First-principles data

According to GGA-PBE, CsNaF2 in P4/mmm, #123 has a volumetric mass density of 3.511 g cm⁻³, a mean distance to the closest neighbouring atom of 2.821 angstrom, a unit-cell parameter a of 4.032 angstrom, a unit-cell parameter c of 5.641 angstrom and a mean distance between the sodium site and the 6 closest atoms of 2.841 angstrom.
At the r²SCAN level, HgS in P63mc, #186 shows a volumetric mass density of 7.379 g cm⁻³, a mean distance to the closest neighbouring atom of 2.571 angstrom, a unit-cell parameter a of 4.199 angstrom, a unit-cell parameter c of 27.43 angstrom and a mean distance between the mercury site and the 4 closest atoms of 2.571 angstrom. In the lab, HgS (cinnabar, P3121) shows a density of 8.09 g/cm³.
At the GGA-PBE level, KAgIn2S4 in I-4 shows a volumetric mass density of 3.742 g cm⁻³, a mean distance to the closest neighbouring atom of 2.582 angstrom, a unit-cell parameter a of 6.529 angstrom, a unit-cell parameter c of 10.51 angstrom and a mean distance between the sulfur site and the 3 closest atoms of 2.557 angstrom.
According to GGA-PBEsol, MoTiN2 in R-3m has a volumetric mass density of 7.462 g cm⁻³, a mean distance to the closest neighbouring atom of 2.104 angstrom, a unit-cell parameter a of 2.980 angstrom, a unit-cell parameter c of 14.92 angstrom and a mean distance between the molybdenum site and the 6 closest atoms of 2.163 angstrom.